| crystal | symmetry | system | functional | remark | result |
|---|---|---|---|---|---|
| LaAsTe | Pnma | - | vdW-DF3-opt2 | doubtful: it includes the strain energy of another functional's geometry | formation energy per atom -1.34 eV per atom |
| NbCrCN | P4/mmm | H-for-N substitution, sublattice concentration 1/8 | DFT-r2SCAN | - | length of lattice vector a 3.114 Å; lattice parameter c 4.239 Å; average nearest-neighbor distance at the 6-coordinate dopant site 2.240 Å; ΔV/V (per-atom volumes) -0.012 % |
| YAuO2 | R-3m | (11-20) surface, 12.4 Å film | r2SCAN+D3(BJ) | - | E_vac − E_CBM 1.71 eV |
| TaZrHfTeSe5 | Cm | - | DFT (LDA) | - | density of states within about 0.4 eV of the Fermi energy 0.408 states/eV per atom |
| AlPt2LaSi | P4/nmm | neutral Al-on-Pt antisite defect (5-fold site), calculated in a cell of 40 atoms | DFT-r2SCAN | - | mean radial displacement of the defect's first coordination shell (positive outward) 0.074 Å; max. displacement of host atoms 0.163 Å |
| NiCo3 (100) surface | Pmmn | 7.9 Å thick film | DFT-PBEsol | - | surface energy γ 2.56 J/m2 |
| CoYGe2 | Cmcm | - | r2SCAN+rVV10 | - | formation energy per atom -0.65 eV per atom |
| ZnHgSSe (010) surface | Pm | 6.0 Å thick film | r2SCAN+SOC | doubtful: it includes the strain energy of another functional's geometry | surface energy γ 0.29 J/m2 |
| YSc2Te4 | C2/m | (001) surface, 6.4 Å film | DFT (LDA) | doubtful: it includes the strain energy of another functional's geometry | surface energy γ 0.96 J/m2 |
| Cd4Mg2SeTe5 | P3m1 | - | TPSSh | - | computed largest spacing between adjacent energy levels near the Fermi level 1.428 eV; computed ε(lowest unoccupied) − ε(highest occupied) 1.428 eV |
| CaAu | Cmcm | neutral Ca vacancy, 24-atom cell, Au-rich | DFT-HSE06 | doubtful: it includes the strain energy of another functional's geometry | defect formation enthalpy ΔH_f 0.66 eV |
| ordered In0.6Al0.4Sb (100) surface | I-4m2 | 4.5 Å thick film | HSE12s | - | valence band maximum below the vacuum level 5.21 eV |